Formula & Space group & Theory & Remark & Mixing energy relative to C and Ge in the Fd-3m structure [meV per atom] \\
\hline
GeC3 & P-4m2 & GGA-PBEsol & doubtful: the cell and its end members may not have kept one structure & 860.6 \\